Simulation summary

Within r2SCAN, Pt8Y2As (Amm2, #38) is found to have a nearest neighbours (Pt–As) of 2.27 Å, a nearest neighbours (Pt–Pt) of 2.64 Å and a nearest neighbours (Y–Pt) of 2.94 Å.
YbCaI4 (C2/m, #12) was studied in r2SCAN+rVV10, where its nearest neighbours (Yb–I) equals 3.11 Å and its nearest neighbours (Ca–I) equals 3.12 Å.